First-principles data

crystal & case & method & remark & result \\
\hline
anatase TiO2 with 1 Ca for Ti and 2 interstitial H in 8 formula units & lowest arrangement found, stress-free, space group P1 & r²SCAN+rVV10 & not checked against measurements & CN_eff(Ca) 5.8; max. Ca displacement from ideal site 0.08 Å; max. O displacement from ideal site 0.91 Å; average length of the bonds to hydrogen 0.976 Å; minimum bond length around H 0.972 Å; CN_eff(H) 1 \\
polar Pca2₁ HfO$_2$ containing Ca on 3.12% of cation sites together with compensating O-site vacancies on 1.56% of O sites & Hf$_{31}$CaO$_{63}$ SQS supercell, one configuration, matched to the polar phase's (111) plane at +2% biaxial strain, own lowest-energy orientation & r²SCAN+rVV10 & - & CN_eff(Ca) 6.0; average bond distance of Ca to its bonded neighbors 2.313 Å; CN_eff(Hf) 6.6; average bond distance of Hf to its bonded neighbors 2.137 Å; CN_eff(O) 3.4; average bond distance of O to its bonded neighbors 2.140 Å \\